Calculated properties

When the (100) surface of Sr2ScAlSe5 [Cmc21] (ending in half a plane of Sr2ScAlSe5 over Sr2ScAlSe5) is calculated with r2SCAN+rVV10, the Sr surface-atom displacement along the outward normal, referenced to the slab center is -0.17 Å, the Al surface-atom displacement along the outward normal, referenced to the slab center is -0.36 Å and the Sc surface-atom displacement along the outward normal, referenced to the slab center is -0.53 Å.